## Si, C–H complex (C<sub>i</sub>–H<sub>i</sub>), charge -1, C1 symmetry, local vibrational mode: the 3rd highest of 6, a bend or wag of H across its bond to C
r2SCAN meta-GGA results
¹²C→¹³C isotope shift of the harmonic frequency for the defect's C atom: -2.0 1/cm